Simulation summary

[DFT (PBEsol)] Co₃Si [Cmcm, no. 63]: net spin moment = 0.71 μB/atom
[HISS] SrAg₂Te₂ [P-3m1, no. 164]: frequency of the lowest Γ-point optical mode (negative values denote imaginary frequencies) = 38.39 1/cm
[r2SCAN+D3(BJ)] C₆H₈As₈S₈ [C2/m, no. 12], at 3 GPa (remark: doubtful: the cells may differ in a second way, such as a distortion that only some of them made, so their differences needn't come from the stated change): near-Fermi-level density of states (DOS, window half-width ≈ 0.4 eV) = 0.268 states/eV per atom
[PBEsol+DMFT] V2FeNi3 [P4/mmm], on the lattice of Mn2FeNi3: largest persistent d-electron local moment in the paramagnet = 1.925 μ_B, max. instantaneous d moment = 2.425 μ_B
[DFT-LDA] NbSeSH [R3m, no. 160]: theoretical direct band gap = 1.885 eV
[mBEEF] GdPd₂Al₃ [P6/mmm, no. 191]: net spin moment = 1.21 μB/atom
[PET-OMat-S (machine-learned potential)] SrLi₂Pt [Cmcm, no. 63]: K0 = 31 GPa
[PET-OMat-S (machine-learned potential)] MoMnGe [P-62m] (remark: doubtful: it relaxed to a cell whose proportions differ from the given one's by over 8%): frequency of the lowest Γ-point optical mode (negative values denote imaginary frequencies) = 86.99 1/cm
[HSE06 hybrid DFT] W₂MoCo₃ [Pmm2, no. 25], at 3 GPa: atomic volume = 12.7 Å^3/atom
[r2SCAN meta-GGA] MnFe₅Al₄ [P4/mmm, no. 123] (remark: doubtful): formation energy = -0.07 eV atom⁻¹
[DFT (PBEsol)] α-BiFeO₃, +5.4% shear strain between [1-100] and [11-20]: largest single-site spin moment (m_max) = 3.510 μ_B, E(ε) − E(0) = 4.845 meV per atom, τ = 2.391 GPa [measured: unstrained BiFeO3 (perovskite, R3c): ordered moment 3.7 μB (for Fe, neutron diffraction)]
[rVV10] Si₂C₃ [Imma, no. 74] (remark: doubtful: the k-mesh, or the interpolation on it, may be too coarse): near-Fermi-level density of states (DOS, window half-width ≈ 0.2 eV) = 0.229 states/eV per atom
[r2SCAN+rVV10] Zr4MoN4 [I4/m]: near-Fermi-level density of states (DOS, window half-width ≈ 0.2 eV) = 0.205 states/eV per atom
[DFT-LDA] CoPd₄Ni₂Au [P4mm, no. 99]: theoretical bandgap = 0.00 eV
[r2SCAN meta-GGA] Au3PS4 [P-43m]: frequency of the lowest Γ-point optical mode (negative values denote imaginary frequencies) = -35.41 1/cm
[r2SCAN meta-GGA] FeAu3C6N6 [P-31m] (remark: doubtful: it includes the strain energy of another functional's geometry): formation energy = 0.45 eV atom⁻¹